Task: estimate the harmonic transition-state theory on optB88-vdW//rev-vdW-DF2 result for SiH2Cl2* → SiHCl2* + H* on the Si-terminated TaSi2(10-12) surface with 3.9 N(CH3)2/nm² preadsorbed (1.53 nm² surface supercell) (remark: the same calculation in rev-vdW-DF2 missed its lab check on clean surfaces' barriers; an adsorbed state may be short-lived; it may split as it lands; the layer rearranges into a higher form than its reference, and a lower one may exist; getting through the layer probably has a higher barrier).
Answer: lg(k_fwd/s⁻¹) at 200 °C 7.7, lg(k_fwd/s⁻¹) at 300 °C 8.2 and lg(k_fwd/s⁻¹) at 400 °C 8.7

Task: estimate the r2SCAN meta-GGA result for cleavage fracture on (210) planes in titanium carbide TiC (Fm-3m) (separated between two adjacent mixed Ti–C layers, originally 0.97 Å apart) (remark: not checked against measurements; may depend on the slab's thickness).
Answer: relaxed work of separation W_sep in the 1×1 surface cell (both surfaces combined) 5.67 J/m2

Task: estimate the HISS result for a Mn substitutional on Y in cubic O3Y2 (at the Y site with 6 O neighbors (average distance 2.28 Å), spin moment 4 μB in the 0 charge state and 5 μB in the -1 charge state) (remark: this method missed its lab check).
Answer: (0/-) charge transition level above the VBM 3.04 eV and (0/-) charge transition level below the CBM 3.38 eV

Q: What does r2SCAN meta-GGA give for vacancy-mediated migration of La in intermetallic RuAl (Pm-3m) (La substituting for Ru together with an Ru vacancy as the initial state, whose lowest-energy solute-vacancy complex places La on an Al site)?
A: The lanthanum Bader net charge in the minimum-energy state is 0.80 e, the La magnetic moment in the lowest-energy configuration is 0 μ_B, the relaxation volume in the lowest-energy state is 12.8 Å³, the d_min(La-Ru) in the lowest-energy configuration is 2.51 Å and the d_min(La-Al) in the lowest-energy configuration is 2.92 Å.